Computed values

r2SCAN+rVV10 gives AlN with dual cation substitution by Mg (8.33%) and Zr (8.33%) in the layered-hexagonal (h-BN-type) phase, layers held planar (clamped to the wurtzite phase's (0001) plane at +2% biaxial strain, one quasi-random Al40Mg4Zr4N48 cell) (remark: not checked against measurements) an energy relative to the wurtzite film of 193.8 meV per formula unit.

r2SCAN+rVV10 predicts that layered hexagonal (held flat) AlN with Ca on 16.7% of the cation sites and Ti on 16.7% of the cation sites (clamped to the wurtzite phase's (0001) plane at -1% biaxial strain, one quasi-random Al32Ca8Ti8N48 cell) (remark: not checked against measurements) has an energy relative to the wurtzite film of 403.9 meV per formula unit.

r2SCAN+rVV10 predicts that layered hexagonal (held flat) AlN with Ca on 8.33% of the cation sites and Hf on 8.33% of the cation sites (clamped to the wurtzite phase's (0001) plane at +1% biaxial strain, one quasi-random Al40Ca4Hf4N48 cell) (remark: not checked against measurements) has an energy relative to the wurtzite film of 297.6 meV per formula unit.

r2SCAN+rVV10 predicts that layered hexagonal (held flat) AlN with Mg on 8.33% of the cation sites and Ti on 8.33% of the cation sites (clamped to the wurtzite phase's (0001) plane at -1% biaxial strain, one quasi-random Al40Mg4Ti4N48 cell) (remark: not checked against measurements) has an energy relative to the wurtzite film of 395.0 meV per formula unit.

DFT-LDA gives Al0.75Sc0.25N with 6.25% cation-site Zr doping compensated by 2.08% cation-site vacancies in the layered-hexagonal (h-BN-type) phase, layers held planar (clamped to the wurtzite phase's (0001) plane at +1% biaxial strain, one quasi-random Al32Sc12Zr3N48 cell) (remark: not checked against measurements) an energy relative to the wurtzite film of 105.3 meV per formula unit.

r2SCAN meta-GGA predicts that Y-doped layered hexagonal AlN (33.3% of cation sites, layers held flat) (clamped to the wurtzite phase's (0001) plane at +3% biaxial strain, one quasi-random Al32Y16N48 cell) (remark: not checked against measurements) has an energy relative to the wurtzite film of 198.5 meV per formula unit.

HSE06 on r2SCAN+rVV10 geometries predicts that layered hexagonal (held flat) AlN with Y on 8.33% of the cation sites (clamped to the wurtzite phase's (0001) plane at +3% biaxial strain, one quasi-random Al44Y4N48 cell) (remark: not checked against measurements) has an energy relative to the wurtzite film of 204.6 meV per formula unit.